Relaxed structures from a DFT study of the aqueous cleavage of the Ge-O bond of Ge(OH)3-OGe(OH)3 (a cluster model of GeO2) by water; 6 further explicit waters

They can include metastable forms and fragments. Learned potentials proposed many of the starting structures.

The reactants' complex (2 Ge, 20 H and 14 O atoms, singlet), relaxed in B3LYP-D4 in a continuum of water:
36
pbc="F F F"
O -0.275 -0.678 -2.217
Ge -1.308 0.557 -1.455
O -3.032 0.221 -1.644
O -1.032 2.093 -2.262
O -0.87 0.722 0.273
Ge -0.919 -0.417 1.654
O 0.161 -1.791 1.309
O -0.462 0.486 3.094
O -2.547 -1.022 1.95
O 2.342 0.196 -1.717
O 2.584 -0.75 0.774
O 1.52 2.857 -1.668
O -0.804 -3.014 -0.919
O 0.537 3.071 0.838
O -3.344 -2.189 -0.393
O 2.201 0.923 2.933
H -0.428 -1.581 -1.833
H -3.265 -0.653 -1.24
H -0.102 2.416 -2.144
H 1.085 -1.476 1.101
H 0.516 0.681 3.096
H -2.921 -1.475 1.152
H 1.477 -0.197 -1.969
H 2.165 1.164 -1.713
H 3.36 -1.33 0.798
H 2.547 -0.372 -0.151
H 1.277 3.084 -0.732
H 1.949 3.641 -2.043
H -0.379 -2.732 -0.071
H -0.44 -3.885 -1.141
H -0.106 3.79 0.931
H -0.008 2.263 0.702
H -4.073 -2.82 -0.49
H -2.516 -2.668 -0.644
H 2.685 0.54 3.679
H 2.422 0.347 2.161

The products' complex (2 Ge, 20 H and 14 O atoms, singlet), relaxed in B3LYP-D4 in a continuum of water:
36
pbc="F F F"
O -1.186 1.445 -2.852
Ge -1.194 0.388 -1.442
O 0.156 -0.764 -1.611
O -2.76 -0.456 -1.362
O -1.122 1.25 0.107
Ge 0.395 -1.445 2.154
O 0.156 -2.404 3.627
O 0.066 -2.311 0.644
O -0.728 -0.099 2.402
O 2.518 0.428 -2.262
O 2.098 -0.953 1.965
O 2.966 1.19 0.382
O 1.193 2.749 -2.787
O 0.899 2.954 0.013
O -2.574 -2.615 0.437
O -3.218 -1.317 2.815
H -0.341 1.966 -2.912
H 0.228 -1.347 -0.812
H -3.045 -0.801 -2.225
H 0.769 -3.156 3.685
H -0.918 -2.507 0.564
H -0.885 0.402 1.554
H 1.702 -0.105 -2.089
H 2.946 0.87 -0.547
H 2.527 -0.775 2.819
H 3.07 -0.099 -2.858
H -2.728 -1.907 -0.226
H 2.637 0.434 0.914
H 1.519 3.319 -3.499
H 1.806 1.974 -2.742
H -0.37 1.924 0.105
H 1.662 2.361 0.235
H 0.989 3.086 -0.955
H -2.889 -2.219 1.284
H -2.399 -0.775 2.763
H -3.946 -0.686 2.711

An intermediate (2 Ge, 20 H and 14 O atoms, singlet), relaxed in B3LYP-D4 in a continuum of water:
36
pbc="F F F"
O -0.252 -0.829 -2.392
Ge -1.012 0.533 -1.532
O -2.769 0.575 -1.706
O -0.463 2.039 -2.261
O -0.499 0.507 0.177
Ge -0.413 -0.818 1.4
O -0.216 -2.537 0.904
O -0.104 -0.214 3.049
O -2.216 -1.101 1.65
O 2.376 -0.485 -1.445
O 1.72 -0.792 1.106
O 2.188 2.293 -1.608
O -1.437 -3.084 -1.52
O 1.079 2.683 0.853
O 2.317 1.233 2.77
O -3.651 -1.706 -0.537
H -0.673 -1.701 -2.137
H -3.195 -0.237 -1.324
H 0.509 2.178 -2.138
H 0.725 -2.753 0.806
H 0.749 0.256 3.146
H -2.636 -0.313 2.028
H 1.528 -0.735 -1.876
H 2.423 0.491 -1.562
H 1.989 -0.659 0.144
H 2.156 -0.079 1.635
H 1.951 2.589 -0.696
H 2.799 2.954 -1.966
H -2.335 -2.742 -1.319
H -0.986 -3.026 -0.646
H 0.431 1.966 0.648
H 0.551 3.482 1.006
H 3.149 1.538 3.163
H 1.986 1.953 2.18
H -3.196 -1.535 0.333
H -4.572 -1.925 -0.333

An intermediate (2 Ge, 20 H and 14 O atoms, singlet), relaxed in B3LYP-D4 in a continuum of water:
36
pbc="F F F"
O -1.967 1.662 -1.99
Ge -1.735 0.099 -1.193
O -0.683 -0.858 -2.273
O -3.342 -0.638 -1.048
O -1.01 0.312 0.407
Ge -1.047 -0.837 1.961
O -0.95 -1.986 3.431
O -2.71 -1.393 1.461
O -0.894 0.618 3.027
O 1.742 0.337 -2.479
O 0.41 -1.703 1.26
O 2.601 -0.558 0.039
O -0.037 -3.135 -1.023
O 0.393 2.424 0.498
O 2.663 1.73 1.402
O 0.614 2.743 -2.065
H -1.112 2.133 -2.123
H -0.472 -1.75 -1.873
H -3.374 -1.035 -0.143
H -1.504 -1.667 4.159
H -3.001 -2.126 2.025
H -1.05 1.439 2.537
H 0.877 -0.15 -2.509
H 2.344 -0.272 -0.867
H 0.742 -2.336 1.917
H 2.225 0.08 -3.279
H 2.725 0.843 0.939
H 1.79 -0.966 0.424
H -0.801 -3.717 -0.887
H 0.105 -2.686 -0.152
H -0.172 1.552 0.488
H 1.316 2.183 0.903
H 0.536 2.658 -0.479
H 2.633 1.528 2.351
H 1.148 1.952 -2.342
H 0.996 3.519 -2.501

An intermediate (2 Ge, 20 H and 14 O atoms, singlet), relaxed in B3LYP-D4 in a continuum of water:
36
pbc="F F F"
O -1.982 1.998 -1.528
Ge -1.683 0.362 -0.954
O -0.776 -0.518 -2.211
O -3.264 -0.372 -0.645
O -0.756 0.322 0.575
Ge -1.178 -1.034 2.441
O -1.668 -2.18 3.753
O -1.731 -2.07 1.066
O -2.2 0.361 2.891
O 1.537 0.786 -2.829
O 0.563 -0.951 2.739
O 2.543 -1.07 -0.954
O 0.205 -2.641 -0.823
O 0.74 2.444 0.918
O 0.515 3.087 -1.776
O 2.483 0.394 1.293
H -1.13 2.485 -1.676
H -0.411 -1.364 -1.841
H -3.119 -1.126 -0.036
H -1.489 -1.825 4.637
H -2.151 -2.878 1.407
H -2.113 1.069 2.233
H 0.671 0.311 -2.757
H 1.764 -1.663 -0.88
H 1.127 -0.403 2.14
H 1.797 0.727 -3.761
H 0.72 3.907 -2.25
H 2.3 -0.432 -1.66
H 0.145 -3.558 -1.131
H -0.454 -2.551 -0.093
H -0.218 1.163 0.739
H 1.54 1.88 1.031
H 0.775 2.782 -0.005
H 0.985 2.36 -2.255
H 3.339 0.346 1.743
H 2.574 -0.148 0.46
